First-principles data

BaSrMgB2O6 (Cm, #8) by r2SCAN -> mean bond length between the Mg site and its 6 nearest neighbours 2.110 angstrom
BaMg2Pb3S6 (C2/m, #12) by r2SCAN -> mean bond length between the Mg site and its 6 nearest neighbours 2.732 angstrom